According to SCAN, HfTiNi2Si2 (R3m) (-1% biaxial strain in the (0001) plane) has a theoretical energy band gap of 0.87 eV.
At the r2SCAN level, tetragonal Np2Rh2Sn (No. 127) (+3% uniaxial deformation along [001], cell otherwise fixed) shows an average DOS within approximately ±0.2 eV of the Fermi level of 0.917 states/eV per atom, a degree of spin polarisation around EF of 49.97 %, a largest atomic spin magnetic moment of 3.390 μB, an energy difference ΔE with respect to the unstrained lattice of 8.178 meV per atom and an axial stress under uniaxial loading (tensile positive) of 4.140 GPa.
According to PBEsol+SOC, tetragonal CaMnAs (No. 129) (external pressure of 4.5 GPa) has an average DOS within approximately ±0.2 eV of the Fermi level of 0.396 states/eV per atom, a largest atomic spin magnetic moment of 1.936 μB and a maximum absolute site-resolved orbital moment m_orb of 0.021 μB.
At the PET-OMat-S (machine-learned potential) level, PbCdSeTe (P-4m2) shows a ΔEf of -0.39 eV/atom.
At the HSE06 level, trigonal GaB2NP2 (No. 156) shows a lowest q = 0 optical phonon frequency ν_opt (minus sign if imaginary) of 147.9 cm^-1.
At the PBEsol level, tetragonal Y2AgCd (No. 123) (+1.2% (001) biaxial strain) shows a theoretical energy band gap of 0.00 eV.
At the rVV10 level, triclinic C7H5Br2NO2 (No. 2) (external pressure of 3 GPa) shows a theoretical Eg (direct) of 2.591 eV.
At the r2SCAN level, Cd4MnPd5 (P4/mmm) (spins ferromagnetic) shows a net spin moment of 0.44 μ_B/atom.